Calculations on Na2AgBi [#63] (temperature: 600, doping: 19) with r²SCAN yield a transport effective mass at an electron density of 10¹⁹ cm⁻³ and 600 K of 0.33 m₀, a N_v*K* (n-type, 10¹⁹ cm⁻³, 600 K) of 1.9, a best-axis power factor S²σ at optimal electron doping at 600 K for a relaxation time of 10 fs of 57.0 μW/(cm K²), a conductivity effective mass m*_c for 10¹⁹ cm⁻³ p-type doping at 600 K of 0.54 m₀, a Fermi surface complexity factor at a hole concentration of 10¹⁹ cm⁻³ and 600 K of 4.2 and a maximum p-type power factor along the best axis at 600 K (τ = 10 fs) of 101.9 μW/(cm K²).